Calculated properties

Task: estimate the DFT-PBE result for SnSi2Ge3 (space group P3m1, no. 156) (biaxially strained by -2.4% in the (11-20) plane).
Answer: computed band gap E_g 0.0 eV

Q: What does HSEsol give for GaAl2B2N5 (space group R3m, no. 160) (R3m site ordering, fraction of unlike pairs = 12%)?
A: The computed band gap E_g is 3.6 eV.

Q: What does PBE0@PBE give for Mg3SSe2 (space group P3m1, no. 156) (uniaxially strained by -0.5% along [11-20])?
A: The computed band gap E_g is 4.2 eV.

Task: estimate the DFT-PBE result for Li2Cu2SnS4 (space group I-42m, no. 121).
Answer: computed band gap E_g 0.4 eV